Calculated properties

We ran transition-state theory on rev-vdW-DF2//r2SCAN+rVV10 on dichlorobis(cyclopentadienyl)hafnium adsorbed on non-crystalline SiO2 with 4.1 surface OH groups per square nanometer (10 Pa gas pressure, 1.45 nm² cell) (remark: not checked against measurements; one patch of a glass that a learned potential made; the reference surface relaxed to a lower form; the slab has a lower form) and found that its log10 θ_eq of the intact molecule at 250 °C, neglecting reactions is -3.6.